Calculated properties

## Al3Hf (space group I4/mmm), free-standing 0.77 nm diameter [001] nanowire, D022 structure, 24 atoms per repeat, as Al18Hf6
DFT (r2SCAN) results
remark: partly reconstructed from the ideal cut; magnetic here, unlike the bulk, perhaps spuriously; functionals differ widely on its moments; its moments gain little, and may vanish with more k-points
DOS at E_F: 0.418 states/(eV atom)

## A-type La2O3, V_O-Zr_La, charge 0, spin 1/2, on the O site with 4 La at a mean 2.39 Å, about Cs symmetry, nucleus: La with 6 O at 2.34 to 2.78 Å, 3.76 Å from the atom with the most spin
DD-PBE0 on HSE06 geometries results
remark: this charge is never the stable one
net unpaired spin inside the atomic Voronoi polyhedron: 0.098 electrons

## a-InGaZnO (In:Ga:Zn = 2:1:3), Zn atom (bonded to 4 O at 1.92 to 2.10 Å), sample 3, generated by quenching, no defect introduced
r2SCAN with semicore states results
remark: such values missed their lab check; a learned potential made the glass
⁶⁷Zn NQCC (C_Q): -26.6 MHz

## hydroxylated (101) surface of α-cristobalite SiO2, 4.9 OH nm⁻², all single silanols, reaction O-Ti(C5Me5)(OMe)2* + O3 → O-Ti(OMe)2(C5Me5O3)* (oxidant's insertion; following O-H* + Ti(C5Me5)(OMe)3 → O-Ti(C5Me5)(OMe)2* + MeOH; the grafted Ti is bonded to one O of the surface), surface supercell of 1.63 nm²
transition-state theory on r2SCAN+rVV10 results
remark: not checked against measurements; one determinant describes ozone poorly
log₁₀ of the rate of crossing the barrier from the gas, per free site, in s⁻¹, at p = 1 Torr and T = 100 °C: 2.2
log₁₀ of the rate of crossing the barrier from the gas, per free site, in s⁻¹, at p = 1 Torr and T = 200 °C: 2.1
log₁₀ of the rate of crossing the barrier from the gas, per free site, in s⁻¹, at p = 1 Torr and T = 300 °C: 2.0
log₁₀ of the rate of crossing the barrier from the gas, per free site, in s⁻¹, at p = 1 Torr and T = 400 °C: 2.0
log10 of the surface reaction rate constant in s⁻¹, starting from the adsorbed state, at 100 °C: 7.7
log10 of the surface reaction rate constant in s⁻¹, starting from the adsorbed state, at 200 °C: 8.6

## amorphous Ta2O5 with 4.7 OH per nm², reaction O-H* + O-AlMeCl* → (O)2AlCl* + CH4 (later ligand exchange; following O-H* + AlMe2Cl → O-AlMeCl* + CH4; the grafted Al is bonded to one O and two OH of the surface), 1.27 nm² cell
ωB97M-V//r2SCAN+rVV10 results
remark: not checked against measurements; one patch of a glass that a learned potential made
reaction energy with products at infinite separation: -0.18 eV
reaction energy to separated products at the most favorable site found: -0.46 eV
energy of reaction to the adsorbed products (desorption not included): -0.39 eV
energy required to desorb the gaseous product: 0.21 eV

## Br adsorbed on clean Mo(211), coverage 2.1 nm⁻², reaction Br(g) → Br(surface), cell area 0.97 nm²
r2SCAN+rVV10 results
remark: this method missed its lab check; its electronic state is in doubt; r2SCAN+rVV10's magnetism here may be an artefact
mean energy of reaction for building up this coverage from zero: -4.49 eV

## isolated slab with 6 metal-atom layers built from bulk P21/c Hf0.5Zr0.5O2 in the (-111) orientation, Hf/Zr alternating planes, non-passivated, 1 Ca_Hf and 1 V_O in each 44 Å² cell, dopants placed in the second cation layer
LDA on r2SCAN+rVV10 geometries results
remark: not checked against measurements; includes a move of the O vacancy to the surface
Ca incorporation energy per Ca (rock-salt CaO in, monoclinic HfO2 out): 0.455 eV per Ca
doping-induced shift of the dopant-side vacuum level relative to the far-side vacuum level: -0.68 eV

## θ-Al2O3 (space group C2/m), Mg_Al-F_O, charge +1, spin 1/2, on the O site with 3 Al at a mean 1.83 Å and the Al site with 6 O at a mean 1.93 Å, about C1 symmetry, nucleus: O with 3 Al at 1.76 to 1.89 Å, 2.95 Å from the atom with the most spin
hybrid DFT (HSE06) results
remark: HSE06, which gave the structure, may spread the hole too far
isotropic ¹⁷O hyperfine constant A_iso: -6.09 MHz
anisotropic ¹⁷O hyperfine coupling constant b (A∥ = a + 2b): -6.64 MHz
e²qQ/h for ¹⁷O: 2.42 MHz
η_EFG: 0.26
net unpaired spin inside the atomic Voronoi polyhedron: 0.036 electrons
spin-up minus spin-down s occupation in the atom's PAW sphere: 0.001 electrons

## C on N's site near the interface of Al2O3 on GaN(0001), 4.1 Å into the GaN from interface 1, the Ga face, (0001), of GaN against Al2O3
hybrid DFT (HSE06) results
remark: one site in one model; shallow levels aren't counted
stable charge state q at E_F = E_V (GaN): 1 e
q(E_F = E_CBM), GaN: -1 e

## transition state for diffusion of B into the Al-terminated θ-CuAl2(001) surface, B areal density 1.4 nm⁻², path endpoints: lowest-energy subsurface sites ≤ 2.15 Å and 2.15–5 Å deep
rev-vdW-DF2 results
signed vertical distance of B above the clean slab's top atoms: -1.83 Å
shortest B–Al distance: 2.11 Å
shortest B–Cu distance: 2.30 Å
atoms-in-molecules (AIM) charge of boron: -2.14 e

## the gas-phase protolysis SnCl4 + H2O2 → Sn(OOH)Cl3 + HCl
transition-state theory with Eckart tunneling on r2SCAN-D4//ωB97X-D3(BJ) results
remark: the same calculation in ωB97M-V missed its lab check on rates
log₁₀[k_∞(100 °C)/(cm³ molec⁻¹ s⁻¹)]: -20.0
log₁₀[k_∞(200 °C)/(cm³ molec⁻¹ s⁻¹)]: -18.6
log₁₀[k_∞(300 °C)/(cm³ molec⁻¹ s⁻¹)]: -17.7
log₁₀[k_∞(400 °C)/(cm³ molec⁻¹ s⁻¹)]: -17.0

## Pt(111)/wz-Al0.67Sc0.33N(0001)/Pt(111) heterostructure under short-circuit conditions, 8 cation planes thick, ordered alloy with zigzag chains of the rarer cation, fcc Pt strained to fit the film, abrupt single-domain model, polarized from bottom to top, with one N vacancy in the layer of cation plane 3 from the bottom, one per 55 Å², neutral cell
r2SCAN+rVV10 results
remark: not checked against measurements
formation energy of a vacancy with respect to N2 at 0 K, without correction: 3.95 eV
defect-induced Bader electron gain of the bottom electrode's own atoms: 0.22
Bader electron transfer from the defect to the top electrode atoms: 0.09

## surface dissociation step HfH(NH2)F* + * → HfH(NH2)* + F* on Hf/N-terminated HfN(100)
harmonic transition-state theory on rev-vdW-DF2 results
remark: this method missed its lab check on barriers
decadic logarithm of the forward rate coefficient in s⁻¹ at 200 °C: 1.5
decadic logarithm of the forward rate coefficient in s⁻¹ at 300 °C: 3.5
decadic logarithm of the forward rate coefficient in s⁻¹ at 400 °C: 4.9
log10 of the reverse rate coefficient in s⁻¹ per surface site at 300 °C, for unit coverages of the reacting species: 5.9

## AlV2C (space group P63/mmc), Bi_V center
optB86b-vdW on r2SCAN geometries results
remark: not checked against measurements
dissolution energy of Bi with elemental bulk Bi and V as reference states: 6.22 eV

## GaAs, Ta_i center, q = +2, S = 3/2, approximately T_d symmetry
hybrid DFT (HSE06) results
integrated spin density summed over all As sites: 0.78 electrons
integrated spin density summed over all Ga sites: 0.37 electrons
integrated spin density summed over all Ta sites: 1.84 electrons

## amorphous In-Ga-Zn oxide (In:Ga:Zn = 4:1:1), In atom (bonded to 4 O at 2.06 to 2.09 Å), defect-free, quenched sample 7
r2SCAN with semicore states results
remark: such values missed their lab check, which had only other elements; a learned potential made the glass
¹¹⁵In nuclear quadrupole coupling constant (C_Q): -184 MHz

## GaN, Na_i center, net charge +1 e
DFT (r2SCAN) results
distance from Na to each of its 4th through 6th closest Ga neighbors: 2.57 Å
Na–Ga stretching force constant for the 4th to 6th nearest Ga atoms: 3.6 eV/Å²

## amorphous In-Zn oxide (In:Zn = 1:2), Zn atom (bonded to 4 O; 2.33 Å from the defect) at interstitial H (charge -1; as a hydroxyl; nearest metals Zn at 2.3 Å, In at 2.4 Å, Zn at 2.5 Å, Zn at 2.6 Å and In at 3.1 Å)
LAK on r2SCAN geometries results
remark: such values missed their lab check; a learned potential made the glass; it may ionize in a larger cell; metals trap two of the electrons, and in HSE06 such forms are almost never as stable as charge +1; includes a lasting rearrangement of the glass
⁶⁷Zn NQCC (C_Q): -11.8 MHz

## (100) HfF4, ligand transfer F* + AlCl3 → Cl* + AlFCl2, which hands Cl to a top Hf atom (originally bonded to 6 F), cell area 1.52 nm²
r2SCAN+rVV10 results
Bader charge of the reacting Hf atom at the transition state: 2.88 e
Bader charge of the reacting F atom at the transition state: -0.76 e
Bader charge of the reacting Al atom at the transition state: 2.51 e
Bader charge of the reacting Cl atom at the transition state: -0.71 e

## a-InGaZnO (In:Ga:Zn = 1:1:2), O atom (bonded to 1 Ga and 2 Zn; 3.14 Å from the defect) (the higher in coupling of 2 such) at an O vacancy (charge 0; the missing O was bonded to 1 Ga and 3 Zn; nearest metals Ga at 1.4 Å, Zn at 1.7 Å, Zn at 1.7 Å, Zn at 2.3 Å and Zn at 3.3 Å)
LAK on r2SCAN geometries results
remark: such values missed their lab check; a learned potential made the glass
¹⁷O NMR quadrupolar coupling parameter C_Q: 5.16 MHz

## Cu substituting for Sc at the coincidence interface of Al3Sc(111) with Si-terminated 3C-SiC(111), one solute atom per 1.16 nm², matched at 4:13 surface cells, rotated by 13.9°, SiC strained by 4.1% and 4.1%
RPBE results
remark: the same calculation in r2SCAN missed its lab check; an idealized interface, with no sites tried inside the SiC; the conductor would break within itself first
Δ(2γ_int) per solute atom in the Rice-Wang model, solute on the Al3Sc fracture surface (negative = embrittling): 0.73 eV

## initially clean Cu(111) surface with O at a coverage of 1.5 × 10¹⁴ cm⁻², recoil ejection of Cu from the surface, surface-normal outward recoil, E_r = 6.243 eV, Cu with 9 Cu-Cu / 1 Cu-O bonds to the surface, 1.09 Å below the topmost atom, lateral cell 0.66 nm², 0 K, one trajectory
r2SCAN molecular dynamics results
magnetization integrated over the atomic spheres of the Cu at 13.57 fs: 0.00 Bohr magnetons
magnetization integrated over the atomic spheres of the Cu at 24.73 fs: 0.00 Bohr magnetons
magnetization integrated over the atomic spheres of the Cu at 38.92 fs: 0.00 Bohr magnetons
magnetization integrated over the atomic spheres of the Cu at 54.69 fs: 0.00 Bohr magnetons
magnetization integrated over the atomic spheres of the Cu at 69.46 fs: 0.00 Bohr magnetons
magnetization integrated over the atomic spheres of the Cu at 90.45 fs: 0.00 Bohr magnetons

## diamond(111), with one H on each top C atom, after adsorbing 2.3 O per nm², reaction O(g) → O(surface), cell area 0.88 nm²
HSE06//r2SCAN+rVV10 results
remark: r2SCAN+rVV10 missed its lab check on metals
mean energy of reaction for building up this coverage from zero: -4.32 eV

## Cu(CH3C(CH2)CH3)(ads) → Cu(ads) + CH3C(CH2)CH3(ads) on η2-CuAl(001) (mixed Al/Cu termination, cell axes ordered b < c < a)
harmonic transition-state theory on RPBE//rev-vdW-DF2 results
decadic logarithm of the forward rate coefficient in s⁻¹ at 200 °C: 2.3
decadic logarithm of the forward rate coefficient in s⁻¹ at 300 °C: 4.2
decadic logarithm of the forward rate coefficient in s⁻¹ at 400 °C: 5.5
log10 of the reverse rate coefficient in s⁻¹ per surface site at 300 °C, for unit coverages of the reacting species: 6.3

## OH⁻-mediated Si–Ge bond scission in the SiGe model cluster Si(GeH3)(OH)2-GeH3 in water, associative attack at 1 molar etchant, with 2 more water molecules included explicitly
LC-ωPBE-D3(BJ)/SMD//B3LYP-D4 results
remark: this method missed its lab check; in ωB97M-V/SMD it lies below a neighboring minimum, so is no barrier from that side
ΔG(isolated reactants → transition state 2) for cleavage of the Si–Ge bond at 25 °C: 7.2 kJ/mol

## gaseous SiS, name: silicon monosulfide
G0W0@ωB97X-D3(BJ)//ωB97X-D3(BJ) results
negative of the energy of occupied level 1 relative to vacuum, counted from the highest, degenerate levels grouped: 10.6 eV
negative of the energy of occupied level 2 relative to vacuum, counted from the highest, degenerate levels grouped: 14.8 eV

## TaI5/TaSi2(10-12) (Si-terminated, Si precoverage 11.8 nm⁻²), A = 1.53 nm²
r2SCAN+rVV10//rev-vdW-DF2 results
remark: the same calculation in rev-vdW-DF2 missed its lab check on clean surfaces; an adsorbed state may be short-lived
chemisorption or physisorption energy (negative if bound): -2.45 eV

## gas-phase reaction SiBr3Cl + HCl → SiBr2Cl2 + HBr
transition-state theory with Eckart tunneling on ωB97M-V//ωB97X-D3(BJ) results
remark: this method missed its lab check on rates
log₁₀[k_∞(100 °C)/(cm³ molec⁻¹ s⁻¹)]: -36.7
log₁₀[k_∞(200 °C)/(cm³ molec⁻¹ s⁻¹)]: -31.7
log₁₀[k_∞(300 °C)/(cm³ molec⁻¹ s⁻¹)]: -28.5
log₁₀[k_∞(400 °C)/(cm³ molec⁻¹ s⁻¹)]: -26.1

## a-HfO2 on a-Al2O3, Al atom (bonded to 4 O at 1.72 to 1.93 Å; 2.7 Å from the defect's centre; 5.1 Å into the amorphous Al2O3 from the other interface) at an O vacancy (charge +2; 4.2 Å into the amorphous Al2O3 from the interface) in a stack
PBEsol ΔSCF on HSE06 geometries results
remark: atoms' shifts narrowly missed their lab check; one small model of the interface; includes a wider rearrangement of the stack; the frozen core made Al's shifts 12% off in test molecules
E_B(Al 2p, with defect) − E_B(Al 2p, same atom without defect): 0.92 eV
Al 2p core-level shift in the initial-state approximation, with respect to the same atom in the absence of the defect: 0.98 eV
final-state contribution to the Al 2p core-level shift relative to the same atom without the defect: -0.06 eV

## reaction SnCl4(g) + Si2Cl6(g) → Sn(SiCl3)Cl3(g) + SiCl4(g)
CCSD(T)//ωB97X-D3(BJ) results
remark: not checked against measurements
Δ_rH(298 K): -40.0 kJ/mol

## gaseous Zr(NMe2)(OH)2, name: (dimethylamido)dihydroxozirconium
G0W0@ωB97X-D3(BJ)//ωB97X-D3(BJ) results
remark: not checked against measurements
negative of the energy of occupied level 1 relative to vacuum, counted from the highest, degenerate levels grouped: 6.0 eV
negative of the energy of occupied level 2 relative to vacuum, counted from the highest, degenerate levels grouped: 8.4 eV
negative of the energy of occupied level 3 relative to vacuum, counted from the highest, degenerate levels grouped: 10.7 eV
negative of the energy of occupied level 4 relative to vacuum, counted from the highest, degenerate levels grouped: 11.4 eV
negative of the energy of occupied level 5 relative to vacuum, counted from the highest, degenerate levels grouped: 11.8 eV
negative of the energy of occupied level 6 relative to vacuum, counted from the highest, degenerate levels grouped: 12.0 eV

## the gas-phase protolysis Al(OH)2F + H2O → Al(OH)3 + HF
collision-limit rate theory on PBE0-D3(BJ)//ωB97X-D3(BJ) results
remark: the same calculation in ωB97M-V missed its lab check on rates; no saddle was found, and the real rate may be far lower
base-10 logarithm of an upper limit to the limiting high-pressure rate constant k_∞ in cm³ molecule⁻¹ s⁻¹ at 100 °C: -16.3
base-10 logarithm of an upper limit to the limiting high-pressure rate constant k_∞ in cm³ molecule⁻¹ s⁻¹ at 200 °C: -15.0
base-10 logarithm of an upper limit to the limiting high-pressure rate constant k_∞ in cm³ molecule⁻¹ s⁻¹ at 300 °C: -14.0
base-10 logarithm of an upper limit to the limiting high-pressure rate constant k_∞ in cm³ molecule⁻¹ s⁻¹ at 400 °C: -13.4